According to HISS, substitutional F at the O site in amorphous In₂O₃ (at an O site originally bonded to In at 2.10 Å, In at 2.18 Å, In at 2.21 Å, In at 2.22 Å, Fermi level at the conduction band minimum, against ½F2 and ½O2) (remark: a learned potential made the glass; not checked against measurements; one site in one model) has a formation energy (charge +1) of -0.92 eV. According to optB86b-vdW on r²SCAN geometries, migration of the Ti vacancy in Ti₂N (dititanium nitride) (No. 136) (self-diffusion) (remark: not checked against measurements; activation energies built on it missed their lab check) has a migration barrier (in all three dimensions) of 2.28 eV. According to HSE06 on r²SCAN geometries, an In atom (bonded to 5 O; to 6 O without the defect; 2.57 Å from the defect) at an O vacancy (charge 0; the missing O was bonded to 2 In, 1 Ga and 1 Zn; nearest metals Zn at 1.8 Å, Ga at 1.9 Å, In at 2.6 Å, In at 2.6 Å and Ga at 3.3 Å) in amorphous InGaZnO₄ with a low mass density of 4.75 g cm⁻³ (remark: such values missed their lab check, which had only other elements; a learned potential made the glass) has a quadrupole coupling C_Q of ¹¹⁵In of 264 MHz. At the r²SCAN+rVV10 level, h-BN-like AlN with 8.33% La substitution on the cation sublattice, layers constrained to be planar (clamped to the wurtzite phase's (0001) plane at -2% biaxial strain, one quasi-random Al44La4N48 cell) shows a volume per cation site of 22.03 Å³, a c/a ratio of 1.682 and a mean in-plane stress (positive if tensile) of -22.0 GPa. According to rev-vdW-DF2//r²SCAN+rVV10, the etch step (*Si)2(*SiH)SiF + HF(g) → (*Si)2SiF2 + *SiH2 (HF breaking the Si-Si dimer bond; doped with As; As in place of a subsurface Si, two bonds from the site) on H-terminated Si(100)-(2×1) (one H per dimer atom) (1.18 nm² cell) (remark: r2SCAN+rVV10 missed its lab check on barriers; a state is metallic, and so sensitive to the k-mesh; for very heavy doping, and the dopant's effect is uncertain by about 0.1 eV) has an activation barrier (from the adsorbed state) of 1.43 eV, a transition-state energy (relative to the separated reactants) of 1.07 eV and a reverse barrier of 2.36 eV. At the r²SCAN-D4//ωB97X-D3(BJ) level, electron-impact ion-pair formation from gas-phase WOBr₃ giving WOBr₂⁺ and Br⁻ (remark: not checked against measurements) shows a thermochemical threshold energy at 0 K of 8.35 eV. According to rev-vdW-DF2, the reaction AlCl2F* → AlCl2* + F* on Al-terminated γ-TiAl(110) (remark: this method puts whole depositions too far uphill) has a reaction energy (each species adsorbed separately) of 0.39 eV. According to r²SCAN+rVV10 on rescaled rev-vdW-DF2 geometries, Ti-doped Ru(0001) (one substitutional dopant, site 2.1 Å below the surface) (remark: the same calculation in rev-vdW-DF2 missed its lab check on pure metals) has a substitution energy (Ti taken from solid Ti, Ru returned to solid Ru) of -1.63 eV and a segregation energy (from the like site 4.2 Å deep, negative if this site is favored) of -0.59 eV. At the ωB97M-V//ωB97X-D3(BJ) level, gas-phase cleavage of ScCl₃(NH₃)⁺ into ScCl₃ and NH₃ with charge retention on NH₃ (remark: not checked against measurements) shows a dissociation energy at 0 K of 1.48 eV. According to r²SCAN+rVV10, hydroxylated α-Al₂O₃(0001) (15.3 bridging OH per nm²) with adsorbed O₂ (coverage 0.73 per nm², intact) has a deformation energy of the surface of 0.00 eV, a deformation energy of the adsorbate of 0.00 eV, an interaction energy of the deformed adsorbate and surface of -0.15 eV, a nonlocal dispersion term of the adsorption energy of -0.09 eV, a zero-point energy change on adsorption of 0.02 eV and a highest harmonic wavenumber of the adsorbate of 1627 cm-1. According to LAK, D023 Al3Zr (I4/mmm) (r2SCAN structure) has a ballistic conductance per area (across the (001) plane) of 0.296 ×10¹⁵ S/m², a ballistic conductance per area (across the (100) plane) of 0.432 ×10¹⁵ S/m², a ballistic conductance per area (across the (110) plane) of 0.430 ×10¹⁵ S/m², a ballistic conductance per area (across the (101) plane) of 0.429 ×10¹⁵ S/m² and a ballistic conductance per area (across the (111) plane) of 0.427 ×10¹⁵ S/m². According to DFT-r2SCAN, tetragonal P42/nmc ZrO₂ with Sc substituting 3.12% of the cation sites and Cl substituting 1.56% of the anion sites (stress-free, one quasi-random Zr31ScO63Cl cell) (remark: not checked against measurements; the tetragonal cell is distorted, and is tetragonal only on average; the atoms moved further after the cell was relaxed, which leaves some stress) has a shortest edge of the pseudocubic cell of 5.116 Å, a middle edge of the pseudocubic cell of 5.116 Å and a longest edge of the pseudocubic cell of 5.276 Å. According to ωB97M-V//ωB97X-D3(BJ), the gas-phase dissociation Ge(OMe)⁺ → Ge⁺ + OCH3 (remark: not checked against measurements) has a dissociation energy at 0 K of 4.86 eV. At the optB88-vdW//r²SCAN+rVV10 level, the reaction O-H* + Ru(dmpd)2 → O-Ru(dmpd)* + Hdmpd (Ru(dmpd)2 = bis(2,4-dimethylpentadienyl)ruthenium) on a-MoO₃ surface (4.1 OH nm⁻²) representing the native oxide of molybdenum (1.46 nm² cell) (remark: r2SCAN+rVV10 missed its lab check on barriers; from a constrained structure, not a true saddle; one patch of a glass that a learned potential made) shows a transition-state energy (relative to the separated reactants) of -0.34 eV. According to r²SCAN + T-matrix and Boltzmann transport, H on the As site in zinc blende indium arsenide (No. 216) (charge +2, H relaxed off the site, like an interstitial beside a vacancy, no free-carrier scattering) (remark: this method missed its lab check on dopants that give free carriers; the defect's scattering is probably a little low; the host's gap nearly or wholly closes in this functional) has a lattice thermal conductivity at 300 K (1e17 defects/cm³) of 24.0 W/(m K), a lattice thermal conductivity at 300 K (1e18 defects/cm³) of 22.7 W/(m K), a lattice thermal conductivity at 300 K (1e19 defects/cm³) of 17.0 W/(m K), a lattice thermal conductivity at 300 K (1e20 defects/cm³) of 8.44 W/(m K) and a lattice thermal conductivity at 300 K (1e21 defects/cm³) of 3.35 W/(m K). At the optB88-vdW//rev-vdW-DF2 level, the CF₂ adsorbate on Rh(111) (remark: the same calculation in rev-vdW-DF2 missed its lab check) shows a formation energy (against HF(g), CH4(g) and H2(g)) of 1.83 eV. At the HSE06 band edges on the r²SCAN+rVV10 line-up level, a shorted capacitor of tetragonal (P4mm) KNbO3 (001) between SrO-ended SrNbO3(001) electrodes (17 cation planes thick, ending in NbO2, cubic perovskite SrNbO3 strained to fit the film, abrupt single-domain model) (remark: this method missed its lab check; sensitive to the k-mesh; carriers spilled into the film in r2SCAN+rVV10, so barriers and fields reflect a pinned band edge, not the interface; rough, as the potential in the film isn't linear) shows an electron barrier (interface that the polarization points away from) of -0.26 eV, an electron barrier (interface that the polarization points toward) of -0.16 eV, a hole barrier (interface that the polarization points away from) of 3.15 eV and a hole barrier (interface that the polarization points toward) of 3.04 eV. At the r²SCAN+rVV10 level, one CO molecule in a-SiOCN containing 11 at.% H (Si₄₀O₄₀N₁₈C₁₀H₁₄ cell) (at one cell's lowest site, centred 3.15 Å from the nearest atom of the undisturbed glass, closest contact O to H 2.95 Å, at rest) (remark: the glass is a bond-switching model; for the intact gas, which may also react with the glass) shows a harmonic wavenumber of the guest with the glass held still (highest mode) of 2180 cm-1, a harmonic wavenumber of the guest with the glass held still (2nd highest mode) of 120 cm-1, a harmonic wavenumber of the guest with the glass held still (3rd highest mode) of 100 cm-1, a harmonic wavenumber of the guest with the glass held still (4th highest mode) of 60 cm-1, a harmonic wavenumber of the guest with the glass held still (5th highest mode) of 40 cm-1 and a harmonic wavenumber of the guest with the glass held still (6th highest mode) of 40 cm-1. According to LAK on r²SCAN geometries, an In atom (bonded to 5 O; 2.80 Å from the defect) at interstitial H (charge -1; as a hydroxyl; nearest metals Zn at 2.4 Å, Ga at 2.5 Å, In at 2.6 Å, In at 2.7 Å and In at 2.8 Å) in non-crystalline In–Ga–Zn oxide with [In]:[Ga]:[Zn] = 5:1:3 (remark: such values missed their lab check, which had only other elements; a learned potential made the glass; metals trap two of the electrons, and in HSE06 such forms are almost never as stable as charge +1; the sign means little, as η is near 1) has a quadrupole coupling C_Q of ¹¹⁵In of 39 MHz. According to PBE0-D3(BJ)//ωB97X-D3(BJ), the fragmentation of ScBr into scandium and bromine atoms in the vapor phase (remark: not checked against measurements; includes a large, rough spin-orbit shift; a ground state's spin is unsure) has a bond dissociation energy at 0 K of 4.09 eV. At the rev-vdW-DF2 level, F adatom on Ir(111) (remark: this method missed its lab check) shows an adsorption energy (negative if bound) of -3.64 eV and a formation energy (against HF(g) and H2(g)) of 0.25 eV. At the scalar-relativistic Hartree-Fock level, an isolated pair of neutral S and Xe atoms (lowest electronic state found, relative to the separate atoms) (remark: not checked against measurements) shows an interaction energy (0.25 Å apart) of 9018.4 eV, an interaction energy (0.3 Å apart) of 6017.4 eV, an interaction energy (0.35 Å apart) of 4081.1 eV, an interaction energy (0.4 Å apart) of 2867.8 eV, an interaction energy (0.45 Å apart) of 2090.3 eV and an interaction energy (0.5 Å apart) of 1574.3 eV. At the rev-vdW-DF2 level, Rh(cyclo[CCHCHCHCH]) adsorbed on Al/Rh-terminated RhAl(110) shows a shortest bond from adsorbate Rh to surface Al of 2.37 Å, a shortest bond from adsorbate Rh to surface Rh of 2.75 Å, a shortest bond from adsorbate C to surface Rh of 2.12 Å, a longest Rh-C bond length within the adsorbate of 2.28 Å and a longest C-C bond length within the adsorbate of 1.48 Å. At the r²SCAN+rVV10//rev-vdW-DF2 level, SiH₃ adsorbed on Si-terminated PtSi(011) (axes b < a < c) (remark: the same calculation in rev-vdW-DF2 missed its lab check) shows a formation energy (against SiH4(g) and H2(g)) of -1.05 eV. At the rev-vdW-DF2 level, atomic N on the Pt(111) surface (the most weakly bound atom of an adsorbed layer of 4.2 N atoms/nm² (2 per cell), with the others left on the surface, most stable site) (remark: metastable, as a structure with two adatoms bonded lies lower) shows a largest displacement of a host atom (in the cell, from all its N atoms together) of 0.12 Å and a strain energy of the host lattice (in the cell, from all its N atoms together) of 0.25 eV. According to r²SCAN + spin-orbit coupling + Boltzmann transport with a constant mean free path, Rh₃YB₂ (No. 191) (r2SCAN structure) (remark: the same calculation in r2SCAN missed its lab check; a component's sign depends on the scattering that is assumed; so anisotropic that a polycrystal's value can lie far from the mean) has an ordinary weak-field Hall coefficient at 295 K (negative if electron-like) (field along a) of 1.29 ×10⁻¹⁰ m³/C, an ordinary weak-field Hall coefficient at 295 K (negative if electron-like) (field along c) of 0.043 ×10⁻¹⁰ m³/C and an ordinary weak-field Hall coefficient at 295 K (negative if electron-like) (averaged over directions) of 0.873 ×10⁻¹⁰ m³/C. According to optB88-vdW//rev-vdW-DF2, the elementary step SiH₄* → SiH₃* + H* over Co/Si-terminated CoSi(100) with 20.5 Co adatoms per nm² (1.17 nm² cell) (remark: not checked against measurements; it may split as it lands; an adsorbed state may be short-lived) has a reaction energy (each species adsorbed separately) of -0.90 eV. At the r²SCAN+rVV10 level, wurtzite Al0.67Sc0.33N with Ca on 6.25% of the cation sites and compensating vacancies on 2.08% of the N sites (stress-free, one quasi-random Al29Sc16Ca3N47 cell) (remark: this method missed its lab check) shows an optical permittivity perpendicular to c of 5.10 and an optical permittivity along c of 5.31. At the ωB97M-V//ωB97X-D3(BJ) level, gaseous Sn(OH)4 (name: tetrahydroxotin) shows a O 2p share of the orbital emptied by vertical ionization of 97 % and a root-mean-square radius of the orbital emptied by vertical ionization of 2.1 Å. At the LAK with a full core hole on r²SCAN geometries level, an O atom (neighbours Ga at 1.78 Å (which has 5 O), Ga at 1.78 Å (4 O)) in Ga₂O₃ in the amorphous phase (defect-free, quenched sample 2, 1 eV broadening, energy scale calibrated to ZnO's measured peak) (remark: not checked against measurements; a learned potential made the glass) shows a peak cross-section of the O K-edge absorption (1st of 3 peaks) of 0.71 Mb, a peak cross-section of the O K-edge absorption (2nd of 3 peaks) of 1.08 Mb and a peak cross-section of the O K-edge absorption (3rd of 3 peaks) of 0.54 Mb. At the optB88-vdW//rev-vdW-DF2 level, the H-transfer step from adsorbed MoHOF₃ to the Mo(110) surface, MoHOF₃* → MoOF₃* + H* (remark: the same calculation in rev-vdW-DF2 missed its lab check) shows an activation barrier from the adsorbed reactant of 0.27 eV. According to DFT-HSE06, an In vacancy with added H near the interface of amorphous HfO2 on amorphous In3GaZn2O8 (3.2 Å into the amorphous In3GaZn2O8 from interface 1) (remark: one site in one model) has a net spin moment (charge state +1) of 1 μB, a length of the H atom's shortest bond, to O (charge state +1) of 0.978 Å, an intrinsic atomic orbital (IAO) charge of the H atom (charge state +1) of 0.38 e and a largest Hirshfeld spin of one atom, on O (charge state +1) of 0.54 μB.